First-principles data

A complex of silicon incorporated on the hafnium sublattice and an oxygen-site vacancy in HfO$_2$ (hafnium oxide) [Pca2$_1$, #29] (q = -3, S = 1/2, 3-fold coordinated O site with a mean Hf–O distance of 2.10 Å, approximate C1 symmetry) was studied in DD-PBE0 on HSE06 geometries (remark: the electron may be partly the host's own), where its total spin population on the Hf atoms equals 0.48 electrons, its total spin population on the O atoms equals 0.26 electrons and its total spin population on the Si atoms equals 0.27 electrons.
Within r2SCAN on HSE06 geometries, Y on Hf's site next to Y on Hf's site in HfSiO4 [I41/amd] (charge 0, spin 1, about C2h symmetry) is found to have a total spin population on the Hf atoms of -0.02 electrons, a total spin population on the O atoms of 2.08 electrons, a total spin population on the Si atoms of -0.04 electrons and a total spin population on the Y atoms of -0.02 electrons.
Within DD-PBE0 on HSE06 geometries, N on O's site next to Y on Zr's site in HfZrO4 [Pc] (polar orthorhombic phase, Hf and Zr in alternate (001) planes, charge +1, spin 1/2, on the O site with 2 Hf and 1 Zr at a mean 2.11 Å, about C1 symmetry) is found to have a total spin population on the Hf atoms of 0.01 electrons, a total spin population on the N atoms of 0.66 electrons, a total spin population on the O atoms of 0.30 electrons, a total spin population on the Y atoms of 0.02 electrons and a total spin population on the Zr atoms of 0.01 electrons.